{"compound": "PbSnPo2(11-20)", "space_group": "R-3m", "system": "slab thickness = 4.6 Å", "method": "HSE", "computed minimum direct band gap [eV]": 1.061}
{"compound": "Ir6Zn5Ge", "space_group": "Cmmm", "method": "r²SCAN", "formation energy from the elements [eV per atom]": -0.2}
{"compound": "Tl2CrFeF6", "space_group": "I4/mmm", "system": "neutral Li in an interstitial position (Li_i), 30 atoms per supercell", "method": "TASK", "remark": "doubtful: the moment doesn't fit the electron count, so bands are partly filled on this k-mesh", "total spin magnetic moment of the cell [μB]": 24.72, "highest spin moment of any atom [μB]": 4.080}
{"compound": "Ba2LaAu(110)", "space_group": "P4mm", "system": "slab thickness = 13.8 Å", "method": "PET-MAD-S 1.6 (machine-learned potential)", "surface energy [J/m²]": 0.4}
{"compound": "LaCuSe2", "space_group": "P21/c", "system": "substitutional P impurity at the Se site (P_Se) (3-fold site), 1/16 substitution", "method": "GGA-PBEsol", "computed maximum gap around the Fermi energy [eV]": 0.770, "computed HOMO-LUMO gap [eV]": 0.000}
{"compound": "Bi2InO4F(010)", "space_group": "C2/m", "system": "slab thickness = 3.4 Å", "method": "HSE", "computed minimum direct band gap [eV]": 4.767}
{"compound": "PdAg3", "system": "(100) film, about 12 Å thick ({0001} on the underlying hexagonal axes), with Zn for the outermost Ag", "method": "r²SCAN", "computed VBM–CBM gap [eV]": 0.0}
{"compound": "MgLa4Zn", "space_group": "P4/mmm", "method": "DFT-LDA", "density of states within about 0.4 eV of the Fermi energy [states/eV per atom]": 1.293}